We ran r2SCAN+rVV10 shifted to the HSE06 gap on Ca2BrCl3 (R-3m) and found that its onset of direct absorption at 1 per μm is 6.49 eV, its calculated onset above band gap is 0.28 eV, its onset of direct absorption at 10 per μm is 7.06 eV, its direct absorption at 589 nm is 0.00 per μm and its efficiency of an ideal solar cell 0.5 μm thick by direct absorption is 0.0 %.
When hexagonal Pb$_{5}$(PO$_{4}$)$_{3}$Br (P6$_{3}$/m) is calculated with r2SCAN shifted to the HSE06 gap, the onset of direct absorption at 1 per μm is 4.85 eV, the calculated onset above band gap is 0.42 eV, the onset of direct absorption at 10 per μm is 5.38 eV, the direct absorption at 589 nm is 0.00 per μm and the efficiency of an ideal solar cell 0.5 μm thick by direct absorption is 0.0 %.
We ran r2SCAN+rVV10 shifted to the HSE06 gap on monoclinic Cs$_{2}$Tl$_{2}$SnBr$_{6}$ (C2/m) and found that its onset of direct absorption at 1 per μm is 3.29 eV, its calculated onset above band gap is 0.05 eV, its onset of direct absorption at 10 per μm is 3.62 eV, its direct absorption at 589 nm is 0.00 per μm and its efficiency of an ideal solar cell 0.5 μm thick by direct absorption is 2.2 %.
When C8H18MnN16O6 (P-1) is calculated with r2SCAN+rVV10 shifted to the HSE06 gap, the onset of direct absorption at 1 per μm is 3.32 eV, the calculated onset above band gap is 0.08 eV, the onset of direct absorption at 10 per μm is 4.59 eV, the direct absorption at 589 nm is 0.00 per μm and the efficiency of an ideal solar cell 0.5 μm thick by direct absorption is 0.9 %.
We ran r2SCAN shifted to the HSE06 gap on scheelite-type NaLaW$_{2}$O$_{8}$ (I$\bar{4}$) and found that its onset of direct absorption at 1 per μm is 5.82 eV, its calculated onset above band gap is 0.11 eV, its onset of direct absorption at 10 per μm is 6.06 eV, its direct absorption at 589 nm is 0.00 per μm and its efficiency of an ideal solar cell 0.5 μm thick by direct absorption is 0.0 %.
When rhombohedral Ra$_{2}$La$_{2}$NiW$_{2}$O$_{12}$ (R$\bar{3}$m) is calculated with r2SCAN+U shifted to the HSE06 gap, the onset of direct absorption at 1 per μm is 4.26 eV, the calculated onset above band gap is 0.16 eV, the onset of direct absorption at 10 per μm is 5.01 eV, the direct absorption at 589 nm is 0.00 per μm and the efficiency of an ideal solar cell 0.5 μm thick by direct absorption is 0.0 %.
We ran r2SCAN+rVV10 shifted to the HSE06 gap on monoclinic K$_{2}$SnS$_{4}$ (C2/m) and found that its onset of direct absorption at 1 per μm is 2.88 eV, its calculated onset above band gap is 0.14 eV, its onset of direct absorption at 10 per μm is 3.80 eV, its direct absorption at 589 nm is 0.00 per μm and its efficiency of an ideal solar cell 0.5 μm thick by direct absorption is 5.4 %.
We ran r2SCAN shifted to the HSE06 gap on rhombohedral Bi$_{3}$Zn$_{2}$Ta$_{3}$O$_{14}$ (R$\bar{3}$m) and found that its onset of direct absorption at 1 per μm is 3.91 eV, its calculated onset above band gap is 0.26 eV, its onset of direct absorption at 10 per μm is 4.38 eV, its direct absorption at 589 nm is 0.00 per μm and its efficiency of an ideal solar cell 0.5 μm thick by direct absorption is 0.1 %.
We ran r2SCAN+rVV10 shifted to the HSE06 gap on rhombohedral ordered Rb$_{0.5}$K$_{0.5}$BBr$_{4}$ (R$\bar{3}$) and found that its onset of direct absorption at 1 per μm is 6.04 eV, its calculated onset above band gap is 0.13 eV, its onset of direct absorption at 10 per μm is 6.31 eV, its direct absorption at 589 nm is 0.00 per μm and its efficiency of an ideal solar cell 0.5 μm thick by direct absorption is 0.0 %.
We ran r2SCAN shifted to the HSE06 gap on monoclinic RbCrPuO$_{6}$ (P2$_{1}$) and found that its onset of direct absorption at 1 per μm is 3.10 eV, its calculated onset above band gap is 0.04 eV, its onset of direct absorption at 10 per μm is 3.39 eV, its direct absorption at 589 nm is 0.00 per μm and its efficiency of an ideal solar cell 0.5 μm thick by direct absorption is 3.5 %.
When monoclinic Ba$_{2}$Ta$_{6}$O$_{15}$(TeO$_{3}$)$_{2}$ (C2/m) is calculated with r2SCAN shifted to the HSE06 gap, the onset of direct absorption at 1 per μm is 4.81 eV, the calculated onset above band gap is 0.41 eV, the onset of direct absorption at 10 per μm is 5.17 eV, the direct absorption at 589 nm is 0.00 per μm and the efficiency of an ideal solar cell 0.5 μm thick by direct absorption is 0.0 %.
We ran r2SCAN+rVV10 shifted to the HSE06 gap on monoclinic H$_{2}$BOF$_{3}$·H$_{2}$O (P2$_{1}$/c) and found that its onset of direct absorption at 1 per μm is 9.78 eV, its calculated onset above band gap is 0.20 eV, its onset of direct absorption at 10 per μm is 10.70 eV, its direct absorption at 589 nm is 0.00 per μm and its efficiency of an ideal solar cell 0.5 μm thick by direct absorption is 0.0 %.
When monoclinic RbTa(AsO$_{4}$)$_{2}$ (C2/m) is calculated with r2SCAN shifted to the HSE06 gap, the onset of direct absorption at 1 per μm is 5.02 eV, the calculated onset above band gap is 0.23 eV, the onset of direct absorption at 10 per μm is 5.78 eV, the direct absorption at 589 nm is 0.00 per μm and the efficiency of an ideal solar cell 0.5 μm thick by direct absorption is 0.0 %.
We ran r2SCAN+rVV10 shifted to the HSE06 gap on monoclinic RbSrMgBr$_{5}$ (C2/c) and found that its onset of direct absorption at 1 per μm is 5.61 eV, its calculated onset above band gap is 0.12 eV, its onset of direct absorption at 10 per μm is 6.48 eV, its direct absorption at 589 nm is 0.00 per μm and its efficiency of an ideal solar cell 0.5 μm thick by direct absorption is 0.0 %.
When orthorhombic InP$_{4}$N$_{7}$ (Pmn2$_{1}$) is calculated with r2SCAN shifted to the HSE06 gap, the onset of direct absorption at 1 per μm is 3.98 eV, the calculated onset above band gap is 0.21 eV, the onset of direct absorption at 10 per μm is 4.20 eV, the direct absorption at 589 nm is 0.00 per μm and the efficiency of an ideal solar cell 0.5 μm thick by direct absorption is 0.1 %.
When orthorhombic SrAlO(BO$_{3}$) (Pccn) is calculated with r2SCAN shifted to the HSE06 gap, the onset of direct absorption at 1 per μm is 6.69 eV, the calculated onset above band gap is 0.65 eV, the onset of direct absorption at 10 per μm is 7.66 eV, the direct absorption at 589 nm is 0.00 per μm and the efficiency of an ideal solar cell 0.5 μm thick by direct absorption is 0.0 %.
When orthorhombic ordered Rb$_{0.5}$K$_{0.5}$C (Pnma) is calculated with r2SCAN shifted to the HSE06 gap, the onset of direct absorption at 1 per μm is 5.17 eV, the calculated onset above band gap is 0.14 eV, the onset of direct absorption at 10 per μm is 5.89 eV, the direct absorption at 589 nm is 0.00 per μm and the efficiency of an ideal solar cell 0.5 μm thick by direct absorption is 0.0 %.
We ran r2SCAN+U shifted to the HSE06 gap on monoclinic CaFeP$_{4}$O$_{12}$ (C2/c) and found that its onset of direct absorption at 1 per μm is 5.95 eV, its calculated onset above band gap is 1.49 eV, its onset of direct absorption at 10 per μm is 7.34 eV, its direct absorption at 589 nm is 0.00 per μm and its efficiency of an ideal solar cell 0.5 μm thick by direct absorption is 0.0 %.
We ran r2SCAN shifted to the HSE06 gap on rhombohedral PdSeF$_{6}$ (R$\bar{3}$) and found that its onset of direct absorption at 1 per μm is 2.97 eV, its calculated onset above band gap is 0.03 eV, its onset of direct absorption at 10 per μm is 3.11 eV, its direct absorption at 589 nm is 0.00 per μm and its efficiency of an ideal solar cell 0.5 μm thick by direct absorption is 4.9 %.
We ran r2SCAN shifted to the HSE06 gap on trigonal Mn$_{2}$Ru(CN)$_{6}$ (P$\bar{3}$1m) and found that its onset of direct absorption at 1 per μm is 4.86 eV, its calculated onset above band gap is 0.32 eV, its onset of direct absorption at 10 per μm is 4.94 eV, its direct absorption at 589 nm is 0.00 per μm and its efficiency of an ideal solar cell 0.5 μm thick by direct absorption is 0.0 %.
We ran r2SCAN shifted to the HSE06 gap on Sr(OH)Br (C2/m) and found that its onset of direct absorption at 1 per μm is 5.80 eV, its calculated onset above band gap is 0.06 eV, its onset of direct absorption at 10 per μm is 6.66 eV, its direct absorption at 589 nm is 0.00 per μm and its efficiency of an ideal solar cell 0.5 μm thick by direct absorption is 0.0 %.
When rhombohedral Na$_{3}$PtSc$_{3}$O$_{8}$ (R$\bar{3}$m) is calculated with r2SCAN shifted to the HSE06 gap, the onset of direct absorption at 1 per μm is 4.45 eV, the calculated onset above band gap is 0.63 eV, the onset of direct absorption at 10 per μm is 5.46 eV, the direct absorption at 589 nm is 0.00 per μm and the efficiency of an ideal solar cell 0.5 μm thick by direct absorption is 0.0 %.
We ran r2SCAN+rVV10 shifted to the HSE06 gap on TlCaBiI6 (P312) and found that its onset of direct absorption at 1 per μm is 3.17 eV, its calculated onset above band gap is 0.26 eV, its onset of direct absorption at 10 per μm is 3.42 eV, its direct absorption at 589 nm is 0.00 per μm and its efficiency of an ideal solar cell 0.5 μm thick by direct absorption is 2.7 %.
We ran r2SCAN+U shifted to the HSE06 gap on orthorhombic Ba$_{2}$Fe$_{6}$O$_{11}$ (Pnnm) and found that its onset of direct absorption at 1 per μm is 3.48 eV, its calculated onset above band gap is 0.29 eV, its onset of direct absorption at 10 per μm is 4.07 eV, its direct absorption at 589 nm is 0.00 per μm and its efficiency of an ideal solar cell 0.5 μm thick by direct absorption is 1.9 %.